- wurtzite CdTe, +3.6% shear strain between [11-20] and [1-100]: PET-OMat-S (machine-learned potential) energy difference ΔE with respect to the unstrained lattice 1.759 meV atom⁻¹, shear stress τ 0.424 GPa
- BaB2O4 (#161), +1% uniaxial strain along [0001]: DFT-PBEsol energy difference ΔE with respect to the unstrained lattice 0.185 meV atom⁻¹, σ (uniaxial, tension positive) 0.429 GPa
- Ba2Pd6GaAs (#166), -0.5% uniaxial strain along [0001]: r²SCAN+rVV10 energy difference ΔE with respect to the unstrained lattice 0.136 meV atom⁻¹, σ (uniaxial, tension positive) -0.340 GPa
- Mn3FeB3C (#6), +0.8% biaxial strain in the (001) plane: PET-OMat-S (machine-learned potential) energy difference ΔE with respect to the unstrained lattice 1.354 meV atom⁻¹, direction-averaged in-plane stress σ_ip (positive for tension) 3.231 GPa